Calculated properties

Task: estimate the r2SCAN meta-GGA result for monoclinic Ge5Se6 (No. 12).
Answer: mean interband ε2 from 800 to 2500 nm 16

Q: What does r²SCAN+rVV10 give for orthorhombic Cs5SiP3 (No. 62)?
A: The nearest neighbours (Si–P) is 2.19 Å, the nearest neighbours (Cs–P) is 3.48 Å and the nearest neighbours (Cs–Cs) is 3.65 Å.

Task: estimate the r2SCAN meta-GGA result for tetragonal Y2PdZn4Ga3 (No. 115).
Answer: electrons per atom (filled shells, Y 4d) 2.3, band centre from the Fermi level (filled shells, Y 4d) -2.19 eV, electrons per atom (filled shells, Pd 4d) 9.4, band centre from the Fermi level (filled shells, Pd 4d) -3.04 eV, electrons per atom (filled shells, Zn 3d) 9.9 and band centre from the Fermi level (filled shells, Zn 3d) -7.54 eV

Q: What does r2SCAN meta-GGA give for monoclinic RhGaSn3 (No. 12)?
A: The volume is 22 Å³ per atom.